| Compound | System | Method | Remark | Depth of the projectile at t = 0.5 fs [angstrom] | Depth of the projectile at t = 4.3 fs [angstrom] | Depth of the projectile at t = 7.9 fs [angstrom] | Depth of the projectile at t = 12.8 fs [angstrom] | Depth of the projectile at t = 19.7 fs [angstrom] | Depth of the projectile at t = 24.8 fs [angstrom] |
|---|---|---|---|---|---|---|---|---|---|
| adsorbate-free Mo(110) | one impact of a neutral 25 eV F atom, at normal incidence, aiming point 0.1 Å from the highest Mo atom, line of incidence 0.10 Å from surface Mo and 1.47 Å from Mo at a depth of 2.1 Å, substrate at 0 K, depths relative to the highest substrate atom, positive into the substrate | r²SCAN molecular dynamics | one trajectory, not a mean | -3.06 | -2.43 | -1.80 | -1.14 | -1.72 | -2.33 |